| compound | space group | method | elastic tensor component C13 [GPa] | elastic tensor component C33 [GPa] | elastic tensor component C44 [GPa] | Poisson's ratio (Hill) | longitudinal sound velocity v_l (polycrystalline) [km s⁻¹] | transverse elastic wave velocity in the polycrystal [km s⁻¹] |
|---|---|---|---|---|---|---|---|---|
| ScInAl2N4 | R3m | GGA-PBEsol | 94.23 | 487.3 | 124.4 | 0.241 | 8.582 | 5.014 |